First-principles data

Compound  Space group  Theory  Remark  Energy relative to the C2221 phase [meV/atom]
α-quartz SiO₂  #154  PBE  doubtful: it includes the strain energy of another functional's geometry  8.47